{"compound": "m-HfO2", "system": "point defect Mo_{i}, charge +1, spin 1/2, about C1 symmetry, nucleus: Hf with 7 O at 2.10 to 2.26 Å, 2.85 Å from the atom with the most spin", "method": "r2SCAN on HSE06 geometries", "remark": "hardly checked against measurements for such a metal; the isotropic part lacks core polarization", "isotropic hyperfine coupling constant of ¹⁷⁷Hf [MHz]": -5.34, "axial hyperfine constant b of hafnium-177 with A∥ = a + 2b [MHz]": 0.22}